Relaxed structures from a DFT study of interstitial H near the interface of Si3N4 on Si(111)

They can include metastable forms and reference structures, such as a clean host or a free molecule. Learned potentials proposed many of the starting structures, and made any amorphous part.

A periodic cell (H26N83Si172, charge -1), relaxed in r2SCAN:
281
Lattice="11.5491 0 0 0 13.3358 0 -0.9832 0.6514 26.3475" pbc="T T T"
Si 1.609 3.392 0.495
Si 7.425 6.512 0.452
Si 11.133 6.69 0.467
Si 3.611 6.926 0.567
Si 11.221 0.314 0.735
Si 5.273 3.605 0.706
Si 1.783 10.186 0.663
Si 5.682 10.209 0.714
Si 3.49 0.191 0.775
Si 9.316 10.243 0.929
Si 9.342 3.391 0.998
Si 7.488 0.189 1.149
Si 1.631 5.695 1.173
Si 11.312 9.003 1.276
Si 7.471 8.859 1.392
Si 5.443 5.767 1.528
Si 3.681 9.099 1.459
Si 1.572 12.399 1.498
Si 5.463 12.405 1.544
Si 3.482 2.388 1.577
Si 7.259 2.484 1.609
Si 9.315 5.67 1.597
Si 11.321 2.416 1.722
Si 9.429 12.425 1.81
Si 1.65 5.698 3.652
Si 11.316 9.018 3.729
Si 7.445 8.986 3.798
Si 3.633 9.055 3.819
Si 3.555 2.4 3.921
Si 7.384 2.437 3.947
Si 9.327 5.707 3.94
Si 5.516 5.751 3.887
Si 1.629 12.402 3.871
Si 5.48 12.409 3.883
Si 11.303 2.389 4.031
Si 9.422 12.4 4.09
Si 1.685 7.907 4.538
Si 3.55 4.647 4.604
Si 9.39 7.946 4.629
Si 3.567 11.271 4.616
Si 7.417 11.253 4.608
Si 5.49 1.286 4.697
Si 11.3 4.637 4.659
Si 5.521 7.956 4.681
Si 11.328 11.217 4.692
Si 1.667 1.264 4.753
Si 9.324 1.315 4.756
Si 7.399 4.628 4.764
Si 1.679 7.908 6.935
Si 5.523 1.247 7.032
Si 3.544 4.639 6.97
Si 11.263 4.59 7.028
Si 9.362 7.928 6.996
Si 5.523 7.955 7.036
Si -0.239 11.279 7.031
Si 3.58 11.267 6.961
Si 7.415 11.276 6.985
Si 1.694 1.28 7.098
Si 9.339 1.298 7.106
Si 7.302 4.555 7.114
Si 1.678 10.138 7.716
Si 9.352 10.166 7.711
Si 1.65 3.524 7.843
Si -0.247 6.814 7.755
Si 3.6 6.822 7.79
Si 7.425 6.8 7.786
Si 5.496 10.184 7.798
Si -0.256 13.526 7.837
Si 3.619 13.46 7.795
Si 9.3 3.52 7.857
Si 7.417 13.487 7.864
Si 5.275 3.38 7.972
H 3.892 2.62 8.631
Si 1.697 10.177 10.04
Si 9.362 10.189 10.034
Si -0.227 6.817 10.104
Si 7.429 6.84 10.137
Si 3.648 13.466 10.13
Si 1.662 3.528 10.221
Si 9.363 3.477 10.236
Si 3.641 6.775 10.168
Si 5.505 10.19 10.163
Si -0.241 13.559 10.21
Si 5.637 3.529 10.327
Si 7.406 13.494 10.266
Si -0.246 9.076 10.711
Si 3.648 2.38 10.758
Si 3.568 9.018 10.831
Si 7.459 9.072 10.834
Si 9.361 5.737 10.87
Si 1.708 12.396 10.871
Si 9.383 12.377 10.878
Si 1.688 5.756 11.009
Si -0.259 2.457 11.112
Si 5.579 5.743 11.134
Si 5.48 12.36 11.116
Si 7.491 2.351 11.201
Si -0.269 9.079 12.999
Si 3.61 2.34 13.087
Si 3.485 9.044 13.146
Si 9.363 5.804 13.19
Si 7.405 9.081 13.153
Si 9.389 12.345 13.201
Si 1.679 12.453 13.208
Si 1.786 5.802 13.398
Si -0.287 2.566 13.545
Si 5.598 5.74 13.571
Si 5.412 12.32 13.557
Si 7.488 2.3 13.659
Si 9.371 8.047 13.873
Si -0.191 11.253 13.882
Si 1.679 1.368 14.022
Si 5.441 8.091 14.006
Si 7.46 11.245 14.023
Si 3.649 4.463 14.077
Si 1.538 8.058 14.071
Si -0.244 5.031 14.199
Si 3.395 11.124 14.168
Si 9.544 1.066 14.294
Si 5.312 1.218 14.328
Si 7.641 4.658 14.343
H 7.653 11.04 15.494
N 9.685 8.224 15.595
N 5.4 8.717 15.624
N 0.153 11.22 15.628
N 1.948 1.454 15.738
N 3.532 3.877 15.69
H 7.103 2.145 15.794
N -0.536 5.872 15.823
N 1.045 8.43 15.801
N 3.005 10.458 15.816
N 9.861 13.585 15.858
N 8.097 4.816 16.045
H 9.38 9.12 15.964
N 4.775 1.229 16.07
H 6.164 8.39 16.212
Si 3.338 2.24 16.306
Si -0.417 7.615 16.31
Si 1.335 10.106 16.32
H 1.533 0.773 16.377
H -0.302 3.16 16.648
Si 9.726 5.009 16.637
Si 4.307 9.578 16.624
Si -0.576 12.397 16.656
N 7.156 2.251 16.807
N 10.279 3.385 16.848
Si 8.773 13.359 17.191
Si 7.106 3.943 17.262
Si 4.026 4.393 17.272
N 7.051 13.012 17.264
Si 5.944 1.152 17.368
N 5.631 4.618 17.514
H 3.23 7.634 17.504
H 8.193 7.85 17.537
H 3.522 12.434 17.578
H 1.993 5.43 17.664
N 5.225 10.574 17.677
N 9.678 11.905 17.663
N 0.655 13.054 17.733
N 3.665 8.508 17.79
N 3.254 2.872 17.89
N 2.932 5.528 18.034
N 10.847 8.156 18.048
N 1.003 10.4 18.025
Si 6.619 11.506 18.032
H 0.318 0.558 18.199
N 9.592 5.801 18.166
Si 9.647 2.714 18.28
N 9.39 1.04 18.43
Si 9.286 7.426 18.401
N 7.856 10.359 18.529
N 3.227 12.163 18.512
N 8.174 3.608 18.643
Si 1.561 11.937 18.71
H 10.131 5.381 18.916
N 5.135 1.433 19.015
Si 0.094 9.338 19.039
Si 9.252 11.213 19.135
H 0.163 3.506 19.153
Si 4.461 11.157 19.175
Si 4.442 8.376 19.297
Si 3.76 2.55 19.448
N -0.594 2.894 19.429
N 6.135 8.113 19.368
H 7.339 1.069 19.544
N 5.895 12.068 19.481
Si 3.077 5.572 19.743
Si 7.351 9.253 19.677
Si 8.7 0.666 19.94
H 1.642 1.705 19.918
N 8.484 7.775 19.996
N 10.352 10.157 20.007
N 3.713 7.119 20.146
Si 7.793 4.179 20.172
Si 5.589 13.585 20.168
N 4.061 4.155 20.272
N 6.606 5.414 20.285
N 4.134 9.813 20.262
N 8.602 12.328 20.31
N 1.188 8.999 20.357
N 1.51 11.967 20.445
N 2.439 1.97 20.492
N 1.523 6.106 20.532
Si 6.834 7.012 20.468
Si 2.207 7.684 20.829
H 9.089 7.878 20.819
N 9.285 4.522 20.936
Si 10.379 3.158 21.002
N 9.177 1.814 21.154
N 6.775 3.238 21.232
Si 5.505 4.41 21.22
N 7.207 9.936 21.214
N 4.376 12.958 21.265
Si 1.366 10.489 21.373
N 6.574 0.654 21.568
Si 2.774 12.51 21.62
Si 7.746 11.551 21.711
N 0.34 3.913 21.786
Si 10.218 10.106 21.785
Si 0.665 5.573 21.905
Si 7.615 1.96 21.971
Si 3.775 9.645 22.032
N 6.533 7.356 22.139
Si 2.072 1.954 22.206
N 2.749 10.933 22.337
N 2.738 8.254 22.375
Si 9.428 5.039 22.525
N -0.84 6.209 22.522
Si 6.609 8.976 22.546
N 0.154 10.442 22.52
N 9.125 11.173 22.601
Si 5.493 13.139 22.572
N 9.613 8.702 22.756
N 2.425 13.671 22.77
N 5.183 4.992 22.863
N 6.535 11.892 23.007
H 2.608 5.484 23.105
N 5.085 9.549 23.065
N 0.597 1.915 23.188
N 3.332 2.693 23.241
N 8.053 5.508 23.319
N 1.689 5.887 23.285
N 9.953 3.617 23.406
Si 6.455 6.114 23.387
Si 0.102 3.522 23.49
N 7.817 1.904 23.667
Si 10.486 7.48 23.651
Si 1.98 7.547 23.775
Si 8.911 9.927 23.793
Si 3.299 1.075 24.029
Si 4.389 3.856 23.997
N 4.965 13.911 24.01
N 0.431 8.212 24.13
N 7.293 9.535 24.081
Si 5.948 10.656 24.072
Si 0.201 9.951 24.18
Si 6.36 1.532 24.559
Si 9.124 2.673 24.588
Si 0.585 1.706 24.899
N 5.606 2.993 24.861
N 10.18 10.172 24.903
Si 8.35 5.708 25.004
H 3.917 7.964 24.968
H 2.045 11.186 24.98
N 6.725 6.455 25.147
N 9.677 6.882 25.124
N 0.636 3.486 25.161
H 6.285 3.668 25.209
N 2.967 7.663 25.17
H 4.952 12.257 25.22
H 3.334 5.548 25.32
N 1.14 10.838 25.27
H 10.14 11.094 25.319
N 2.163 0.992 25.381
N 10.348 1.468 25.35
N 3.865 4.688 25.388
N 5.055 11.253 25.373
N 8.538 4.04 25.593
H 7.676 13.336 25.603
H 8.144 11.286 25.838
N 7.07 0.769 25.862

A periodic cell (H26N83Si172, charge -1), relaxed in r2SCAN:
281
Lattice="11.5491 0 0 0 13.3358 0 -0.9832 0.6514 26.3475" pbc="T T T"
Si 1.613 3.391 0.493
Si 7.428 6.511 0.451
Si 11.142 6.688 0.461
Si 3.616 6.926 0.564
Si 11.224 0.313 0.734
Si 5.276 3.602 0.703
Si 1.787 10.184 0.659
Si 5.685 10.207 0.712
Si 3.492 0.189 0.773
Si 9.321 10.242 0.925
Si 9.345 3.389 0.998
Si 7.491 0.185 1.146
Si 1.64 5.693 1.174
Si 11.316 9.003 1.27
Si 7.475 8.859 1.389
Si 5.444 5.765 1.526
Si 3.685 9.099 1.458
Si 1.574 12.398 1.496
Si 5.466 12.404 1.543
Si 3.486 2.385 1.574
Si 7.261 2.479 1.607
Si 9.325 5.67 1.588
Si 11.324 2.414 1.721
Si 9.433 12.423 1.808
Si 1.666 5.697 3.656
Si 11.323 9.021 3.723
Si 7.451 8.987 3.794
Si 3.637 9.055 3.818
Si 3.556 2.399 3.916
Si 7.385 2.425 3.945
Si 9.355 5.719 3.925
Si 5.508 5.751 3.888
Si 1.632 12.401 3.869
Si 5.485 12.408 3.882
Si 11.306 2.387 4.03
Si 9.425 12.397 4.088
Si 1.69 7.908 4.536
Si 3.552 4.634 4.631
Si 9.398 7.953 4.627
Si 3.571 11.272 4.615
Si 7.421 11.253 4.61
Si 5.482 1.283 4.701
Si 7.42 4.636 4.707
Si 11.317 4.635 4.658
Si 5.528 7.957 4.678
Si 11.332 11.216 4.692
Si 1.672 1.263 4.751
Si 9.329 1.312 4.757
Si 1.702 7.91 6.931
Si 5.527 1.272 7.043
Si -0.249 4.604 7.029
Si 3.598 4.604 7.018
Si 7.455 4.612 7.045
Si 9.38 7.935 6.994
Si 5.519 7.961 7.031
Si -0.232 11.272 7.03
Si 3.594 11.278 6.96
Si 7.417 11.282 6.988
Si 1.679 1.276 7.096
Si 9.337 1.29 7.107
Si 1.691 10.143 7.721
Si 9.355 10.171 7.715
Si 5.54 3.495 7.79
Si -0.227 6.824 7.764
Si 3.612 6.812 7.803
Si 7.434 6.836 7.803
Si 5.501 10.188 7.806
Si -0.263 13.516 7.847
Si 3.614 13.473 7.802
Si 1.667 3.514 7.86
Si 9.36 3.503 7.885
Si 7.41 13.489 7.887
H 3.966 4.546 9.518
Si 1.685 10.175 10.046
Si 9.355 10.196 10.039
Si 5.276 3.696 10.122
Si -0.219 6.805 10.114
Si 3.625 13.433 10.139
Si 1.621 3.501 10.237
Si 3.646 6.761 10.169
Si 7.442 6.847 10.159
Si 5.492 10.187 10.171
Si -0.267 13.561 10.219
Si 9.278 3.463 10.265
Si 7.389 13.536 10.286
Si -0.255 9.07 10.71
Si 3.554 2.311 10.84
Si 3.551 9.012 10.826
Si 7.455 9.081 10.834
Si 9.367 5.727 10.87
Si 1.675 12.386 10.871
Si 9.357 12.386 10.878
Si 1.698 5.741 11.01
Si 7.302 2.425 11.148
Si -0.321 2.452 11.108
Si 5.482 12.359 11.112
Si 5.582 5.795 11.161
Si -0.271 9.081 12.998
Si 3.612 2.344 13.128
Si 3.482 9.048 13.141
Si 9.359 5.804 13.19
Si 7.405 9.085 13.153
Si 9.383 12.351 13.201
Si 1.675 12.454 13.209
Si 1.781 5.802 13.398
Si -0.304 2.566 13.542
Si 7.472 2.304 13.617
Si 5.615 5.746 13.587
Si 5.405 12.319 13.553
Si 9.37 8.047 13.87
Si -0.197 11.255 13.881
Si 1.665 1.371 14.024
Si 5.441 8.096 14.003
Si 7.456 11.248 14.022
Si 3.655 4.48 14.082
Si 1.536 8.06 14.068
Si -0.248 5.029 14.198
Si 3.391 11.123 14.168
Si 9.527 1.071 14.292
Si 5.325 1.216 14.334
Si 7.643 4.648 14.345
H 7.644 11.043 15.493
N 9.683 8.223 15.593
N 5.397 8.724 15.621
N 0.149 11.219 15.626
N 1.942 1.456 15.74
N 3.537 3.873 15.688
H 7.125 2.137 15.79
N -0.537 5.87 15.823
N 1.043 8.43 15.799
N 3.001 10.462 15.818
N 9.857 13.584 15.857
N 8.102 4.807 16.047
H 9.38 9.121 15.962
N 4.774 1.224 16.072
H 6.164 8.4 16.207
Si 3.338 2.236 16.307
Si -0.419 7.614 16.306
Si 1.332 10.106 16.318
H 1.528 0.776 16.38
H -0.297 3.156 16.646
Si 9.73 5.005 16.639
Si 4.304 9.58 16.623
Si -0.58 12.397 16.653
N 7.16 2.244 16.805
N 10.286 3.383 16.852
Si 8.772 13.359 17.19
Si 7.111 3.935 17.261
Si 4.031 4.388 17.272
N 7.05 13.009 17.265
Si 5.946 1.149 17.366
N 5.636 4.608 17.519
H 3.229 7.634 17.501
H 8.19 7.845 17.536
H 3.521 12.434 17.578
H 1.999 5.428 17.66
N 5.224 10.573 17.678
N 9.677 11.903 17.663
N 0.653 13.052 17.732
N 3.665 8.507 17.788
N 3.254 2.869 17.89
N 2.938 5.524 18.032
N 10.846 8.154 18.047
N 1.002 10.398 18.024
Si 6.619 11.503 18.032
H 0.315 0.555 18.199
N 9.593 5.798 18.168
Si 9.652 2.71 18.281
N 9.392 1.036 18.431
Si 9.286 7.423 18.399
N 7.856 10.357 18.529
N 3.226 12.163 18.512
N 8.179 3.603 18.643
Si 1.56 11.936 18.708
H 10.141 5.383 18.914
N 5.137 1.431 19.015
Si 0.094 9.336 19.037
Si 9.252 11.211 19.133
H 0.168 3.499 19.155
Si 4.46 11.156 19.174
Si 4.442 8.374 19.295
Si 3.762 2.548 19.447
N -0.589 2.887 19.431
N 6.135 8.111 19.367
H 7.341 1.067 19.546
N 5.896 12.065 19.482
Si 3.08 5.57 19.741
Si 7.352 9.251 19.676
Si 8.702 0.663 19.94
H 1.644 1.701 19.916
N 8.484 7.773 19.995
N 10.351 10.155 20.006
N 3.714 7.117 20.145
Si 7.796 4.176 20.171
Si 5.59 13.583 20.167
N 4.063 4.152 20.272
N 6.609 5.411 20.285
N 4.134 9.811 20.261
N 8.602 12.325 20.311
N 1.188 8.996 20.356
N 1.51 11.965 20.444
N 2.441 1.967 20.491
N 1.525 6.103 20.531
Si 6.835 7.01 20.466
Si 2.208 7.682 20.827
H 9.089 7.876 20.817
N 9.288 4.517 20.937
Si 10.382 3.153 21.002
N 9.179 1.809 21.156
N 6.778 3.236 21.232
Si 5.508 4.407 21.218
N 7.207 9.933 21.214
N 4.376 12.956 21.265
Si 1.367 10.486 21.371
N 6.574 0.652 21.569
Si 2.774 12.508 21.618
Si 7.746 11.548 21.71
N 0.343 3.909 21.788
Si 10.218 10.104 21.783
Si 0.669 5.57 21.904
Si 7.617 1.958 21.97
Si 3.776 9.644 22.03
N 6.534 7.353 22.139
Si 2.071 1.953 22.204
N 2.749 10.931 22.336
N 2.739 8.252 22.373
Si 9.43 5.037 22.524
N -0.836 6.206 22.52
Si 6.609 8.973 22.545
N 0.155 10.44 22.518
N 9.125 11.17 22.6
Si 5.494 13.136 22.571
N 9.614 8.699 22.754
N 2.425 13.669 22.769
N 5.185 4.989 22.863
N 6.536 11.89 23.006
H 2.612 5.484 23.104
N 5.085 9.547 23.064
N 0.597 1.912 23.188
N 3.332 2.691 23.241
N 8.056 5.506 23.318
N 1.692 5.885 23.285
N 9.955 3.616 23.408
Si 6.457 6.112 23.385
Si 0.104 3.519 23.49
Si 10.489 7.478 23.648
N 7.817 1.903 23.667
Si 1.983 7.546 23.773
Si 8.912 9.924 23.791
Si 3.299 1.073 24.027
Si 4.39 3.853 23.995
N 4.965 13.908 24.01
N 0.433 8.21 24.129
N 7.294 9.532 24.081
Si 5.95 10.653 24.07
Si 0.203 9.949 24.177
Si 6.361 1.529 24.558
Si 9.126 2.671 24.587
Si 0.587 1.702 24.898
N 5.606 2.99 24.861
N 10.182 10.17 24.902
Si 8.353 5.705 25.002
H 3.917 7.973 24.965
H 2.048 11.182 24.976
N 6.729 6.452 25.147
N 9.682 6.879 25.122
N 0.639 3.483 25.162
H 6.287 3.666 25.206
N 2.971 7.663 25.168
H 4.951 12.256 25.218
H 3.34 5.549 25.317
N 1.143 10.835 25.268
H 10.141 11.094 25.314
N 2.164 0.989 25.38
N 10.35 1.466 25.35
N 3.867 4.687 25.386
N 5.057 11.251 25.372
N 8.54 4.038 25.594
H 7.677 13.331 25.6
H 8.148 11.286 25.834
N 7.072 0.765 25.86

A periodic cell (H26N83Si172, charge -1), relaxed in r2SCAN:
281
Lattice="11.5491 0 0 0 13.3358 0 -0.9832 0.6514 26.3475" pbc="T T T"
Si 7.434 6.512 0.449
Si 1.612 3.391 0.492
Si 11.143 6.685 0.463
Si 3.619 6.925 0.563
Si 11.225 0.314 0.731
Si 5.276 3.603 0.703
Si 1.79 10.182 0.655
Si 5.688 10.209 0.716
Si 3.493 0.191 0.772
Si 9.324 10.239 0.926
Si 9.345 3.389 0.993
Si 7.493 0.186 1.146
Si 1.643 5.692 1.175
Si 11.32 8.999 1.27
Si 7.478 8.858 1.391
Si 5.453 5.767 1.52
Si 3.687 9.098 1.455
Si 1.576 12.393 1.488
Si 5.468 12.409 1.548
Si 3.485 2.387 1.575
Si 7.261 2.48 1.606
Si 9.326 5.668 1.592
Si 11.323 2.416 1.717
Si 9.435 12.423 1.804
Si 1.667 5.693 3.657
Si 11.329 9.017 3.724
Si 7.457 8.986 3.797
Si 3.642 9.053 3.814
Si 3.557 2.399 3.92
Si 7.389 2.427 3.945
Si 9.376 5.708 3.935
Si 5.533 5.752 3.878
Si 1.636 12.396 3.858
Si 5.487 12.416 3.89
Si 11.307 2.396 4.025
Si 9.43 12.398 4.084
Si 1.696 7.904 4.536
Si 3.576 4.646 4.605
Si 9.404 7.946 4.624
Si 3.575 11.269 4.612
Si 7.425 11.254 4.604
Si 1.663 1.254 4.733
Si 5.486 1.294 4.713
Si 7.435 4.632 4.72
Si 11.336 4.632 4.693
Si 5.532 7.956 4.676
Si 11.335 11.214 4.687
Si 9.334 1.313 4.752
Si 1.689 7.906 6.932
Si 3.634 4.644 6.974
Si 9.397 7.922 6.99
Si 5.535 7.957 7.031
Si -0.236 11.264 7.028
Si 3.602 11.263 6.956
Si 7.42 11.285 6.98
Si 1.669 1.22 7.068
Si 5.498 1.297 7.061
Si 9.334 1.296 7.101
Si -0.112 4.534 7.065
Si 7.473 4.602 7.065
Si -0.221 6.778 7.745
Si 1.691 10.138 7.71
Si 9.355 10.161 7.706
Si 3.612 6.827 7.789
Si 7.45 6.828 7.786
Si 5.511 10.181 7.793
Si -0.278 13.504 7.833
Si 3.605 13.455 7.791
Si 5.532 3.523 7.85
Si 9.416 3.515 7.851
Si 7.398 13.502 7.861
Si 1.913 3.378 7.961
H 3.322 2.616 8.611
Si 1.684 10.178 10.034
Si 9.347 10.188 10.03
Si -0.24 6.824 10.095
Si 7.416 6.834 10.135
Si 3.619 13.465 10.125
Si 5.56 3.519 10.239
Si 9.329 3.478 10.23
Si 3.62 6.779 10.165
Si 5.494 10.191 10.158
Si -0.26 13.562 10.21
Si 1.589 3.544 10.3
Si 7.389 13.493 10.258
Si -0.26 9.079 10.706
Si 3.581 2.38 10.751
Si 3.555 9.021 10.826
Si 7.444 9.069 10.832
Si 9.352 5.738 10.865
Si 1.687 12.393 10.869
Si 9.365 12.376 10.874
Si 1.662 5.777 11.028
Si -0.318 2.454 11.141
Si 5.551 5.727 11.102
Si 5.461 12.364 11.109
Si 7.431 2.359 11.16
Si -0.274 9.079 12.995
Si 3.617 2.34 13.08
Si 3.477 9.047 13.14
Si 9.358 5.805 13.185
Si 7.398 9.08 13.151
Si 9.38 12.343 13.197
Si 1.669 12.454 13.205
Si 1.782 5.81 13.409
Si 5.592 5.732 13.547
Si 7.467 2.305 13.637
Si -0.304 2.565 13.56
Si 5.403 12.32 13.55
Si 9.365 8.047 13.869
Si -0.199 11.252 13.879
Si 1.675 1.372 14.011
Si 5.433 8.088 13.993
Si 7.45 11.245 14.019
Si 3.646 4.462 14.072
Si 1.532 8.061 14.074
Si -0.25 5.034 14.199
Si 3.387 11.125 14.164
Si 9.534 1.064 14.29
Si 5.306 1.216 14.327
Si 7.634 4.658 14.334
H 7.638 11.039 15.49
N 9.678 8.226 15.591
N 5.384 8.697 15.619
N 0.146 11.221 15.624
N 1.948 1.456 15.728
N 3.532 3.876 15.685
H 7.097 2.145 15.786
N -0.545 5.875 15.821
N 1.038 8.434 15.8
N 2.999 10.458 15.813
N 9.849 13.583 15.854
N 8.09 4.813 16.036
H 9.372 9.122 15.96
N 4.772 1.226 16.067
H 6.14 8.355 16.21
Si 3.337 2.24 16.302
Si -0.424 7.618 16.307
Si 1.329 10.109 16.318
H 1.532 0.774 16.364
H -0.307 3.165 16.643
Si 9.718 5.01 16.633
Si 4.301 9.573 16.619
Si -0.583 12.399 16.652
N 7.152 2.249 16.8
N 10.275 3.388 16.846
Si 8.767 13.358 17.189
Si 7.102 3.941 17.256
Si 4.024 4.393 17.268
N 7.046 13.011 17.26
Si 5.941 1.15 17.364
N 5.629 4.617 17.512
H 3.225 7.633 17.503
H 8.186 7.856 17.535
H 3.517 12.434 17.572
H 1.991 5.429 17.662
N 5.221 10.571 17.669
N 9.674 11.905 17.661
N 0.65 13.056 17.727
N 3.66 8.507 17.788
N 3.251 2.871 17.886
N 2.931 5.527 18.031
N 10.842 8.156 18.046
N 0.998 10.402 18.022
Si 6.615 11.503 18.027
H 0.317 0.562 18.191
N 9.58 5.803 18.161
Si 9.644 2.713 18.277
N 9.386 1.04 18.426
Si 9.28 7.429 18.398
N 7.853 10.359 18.526
N 3.223 12.162 18.505
N 8.171 3.607 18.638
Si 1.557 11.939 18.706
H 10.116 5.381 18.912
N 5.133 1.432 19.011
Si 0.091 9.338 19.036
H 0.16 3.506 19.149
Si 9.248 11.213 19.132
Si 4.457 11.156 19.168
Si 4.44 8.375 19.294
Si 3.759 2.55 19.444
N -0.595 2.891 19.425
N 6.132 8.113 19.365
H 7.336 1.067 19.54
N 5.89 12.066 19.474
Si 3.076 5.572 19.74
Si 7.348 9.254 19.675
Si 8.697 0.665 19.936
H 1.641 1.704 19.914
N 8.481 7.776 19.994
N 10.349 10.157 20.004
N 3.712 7.118 20.143
Si 7.791 4.178 20.168
Si 5.587 13.583 20.164
N 4.06 4.154 20.269
N 6.605 5.414 20.283
N 4.132 9.813 20.258
N 8.599 12.327 20.308
N 1.187 8.998 20.353
N 1.508 11.968 20.441
N 2.439 1.969 20.488
N 1.522 6.106 20.528
Si 6.832 7.012 20.466
Si 2.205 7.684 20.825
H 9.086 7.878 20.816
N 9.284 4.52 20.931
Si 10.378 3.156 20.998
N 9.175 1.813 21.151
N 6.774 3.237 21.229
Si 5.504 4.41 21.217
N 7.204 9.936 21.212
N 4.375 12.957 21.261
Si 1.365 10.488 21.368
N 6.573 0.653 21.564
Si 2.773 12.51 21.616
Si 7.745 11.551 21.709
N 0.34 3.911 21.782
Si 10.216 10.105 21.782
Si 0.666 5.572 21.9
Si 7.613 1.959 21.967
Si 3.774 9.646 22.029
N 6.531 7.356 22.137
Si 2.072 1.955 22.202
N 2.747 10.933 22.333
N 2.738 8.254 22.37
Si 9.428 5.039 22.52
N -0.839 6.208 22.517
Si 6.607 8.976 22.545
N 0.153 10.44 22.515
N 9.124 11.172 22.598
Si 5.492 13.138 22.568
N 9.612 8.7 22.753
N 2.425 13.671 22.767
N 5.184 4.991 22.861
N 6.535 11.893 23.005
H 2.61 5.483 23.1
N 5.083 9.552 23.063
N 0.597 1.915 23.185
N 3.333 2.693 23.238
N 8.055 5.509 23.314
N 1.69 5.885 23.28
N 9.953 3.616 23.4
Si 6.456 6.114 23.384
Si 0.102 3.522 23.486
Si 10.487 7.478 23.646
N 7.816 1.903 23.663
Si 1.982 7.546 23.771
Si 8.911 9.926 23.79
Si 3.299 1.075 24.025
Si 4.391 3.855 23.994
N 4.965 13.911 24.007
N 0.432 8.21 24.125
N 7.293 9.535 24.079
Si 5.949 10.657 24.071
Si 0.203 9.949 24.174
Si 6.36 1.53 24.556
Si 9.125 2.672 24.583
Si 0.587 1.706 24.896
N 5.607 2.991 24.859
N 10.183 10.171 24.898
Si 8.353 5.706 24.999
H 3.918 7.969 24.961
H 2.051 11.178 24.972
N 6.73 6.455 25.143
N 9.683 6.878 25.121
N 0.637 3.487 25.158
H 6.287 3.666 25.206
N 2.971 7.662 25.165
H 4.955 12.259 25.222
N 10.35 1.468 25.346
H 3.337 5.548 25.317
N 1.146 10.832 25.263
H 10.143 11.093 25.316
N 2.165 0.994 25.379
N 3.867 4.686 25.385
N 5.059 11.255 25.375
N 8.538 4.039 25.588
H 7.676 13.331 25.598
H 8.15 11.279 25.835
N 7.071 0.764 25.857
